DFT results

crystal	symmetry	case	functional	remark	result
trigonal SnV2S5Te	P3m1	+1.5% biaxial strain in the (0001) plane, other dimensions held	LDA	-	DOS within ~0.2 eV of E_F 0.626 states/eV per atom; spin polarization near the Fermi level -37.84 %; largest atomic spin magnetic moment 0.524 μB
BaPt3Cu2	P6/mmm	-	LDA	-	DOS within ~0.2 eV of E_F 0.502 states/eV per atom
Hf3Zr3N2	R32	-	r²SCAN	-	DOS within ~0.2 eV of E_F 0.703 states/eV per atom
monoclinic VHg	P2_1/m	-	vdW-DF-cx	-	DOS within ~0.2 eV of E_F 1.035 states/eV per atom; mean Fermi velocity ⟨v_F⟩ 2.729 10⁵ m/s
OsCuO3	R-3	-	r²SCAN	doubtful: a missing or small moment may come from starting with too little spin, or none	DOS within ~0.2 eV of E_F 0.792 states/eV per atom
tetragonal NiCuAl2	P4/mmm	+1% biaxial strain in the (001) plane	r²SCAN	-	DOS within ~0.2 eV of E_F 0.230 states/eV per atom; mean Fermi velocity ⟨v_F⟩ 9.359 10⁵ m/s; elastic strain energy 1.304 meV per atom; mean in-plane stress σ_∥ (positive = tensile) 1.752 GPa
orthorhombic Ni5Cu2Au2	Immm	-	PBEsol	-	DOS within ~0.2 eV of E_F 1.367 states/eV per atom; spin polarization near the Fermi level -59.63 %; largest atomic spin magnetic moment 0.370 μB
tetragonal ScRuAl5	P4/mmm	-	rMS-RPBEl	-	DOS within ~0.2 eV of E_F 0.371 states/eV per atom
WPd8	I4/mmm	+3.6% shear strain between [100] and [001]	PBEsol	-	DOS within ~0.2 eV of E_F 0.766 states/eV per atom; elastic strain energy 6.588 meV per atom; shear stress component 4.062 GPa
A15 V3Co	-	+1% biaxial strain in the (110) plane	r²SCAN	-	DOS within ~0.2 eV of E_F 0.657 states/eV per atom; elastic strain energy 3.069 meV per atom; mean in-plane stress σ_∥ (positive = tensile) 3.915 GPa
orthorhombic Ni2GeSi	Pmc2_1	+1.6% uniaxial strain along [100]	rSCAN	doubtful: the k-mesh, or the interpolation on it, may be too coarse	DOS within ~0.2 eV of E_F 0.265 states/eV per atom
rhombohedral TiW6Al	R-3m	-	r²SCAN	-	DOS within ~0.2 eV of E_F 0.713 states/eV per atom; Voigt–Reuss–Hill shear modulus 94.58 GPa; Young's modulus (Voigt–Reuss–Hill average) 253.0 GPa; c11 404.9 GPa; c12 202.9 GPa; c13 171.6 GPa
orthorhombic BaSiBi2	Cmcm	-	v2-sregTM	doubtful	DOS within ~0.2 eV of E_F 0.404 states/eV per atom
orthorhombic VIrRhCo	Pmmm	at 8 GPa	r²SCAN+rVV10	-	DOS within ~0.2 eV of E_F 0.504 states/eV per atom; mean Fermi velocity ⟨v_F⟩ 4.630 10⁵ m/s
orthorhombic Pd2Pt2Cu	Cmcm	-	HSE06	-	DOS within ~0.2 eV of E_F 0.838 states/eV per atom
HfTiMo2Si4	Pmm2	-	r²SCAN	-	DOS within ~0.2 eV of E_F 0.423 states/eV per atom